Simulation summary

We ran binary-encounter-Bethe (BEB) theory on Hartree-Fock orbitals with an ωB97M-V threshold on gaseous Hf(NMe2)3(SMe) (name: tris(dimethylamido)(methanethiolato)hafnium) (remark: not checked against measurements) and found that its electron-impact ionization rate coefficient (Maxwellian electrons, kT = 2 eV) is 1.3e-15 m³/s, its electron-impact ionization rate coefficient (Maxwellian electrons, kT = 3 eV) is 8.4e-15 m³/s, its electron-impact ionization rate coefficient (Maxwellian electrons, kT = 5 eV) is 4.9e-14 m³/s and its electron-impact ionization rate coefficient (Maxwellian electrons, kT = 10 eV) is 2.4e-13 m³/s.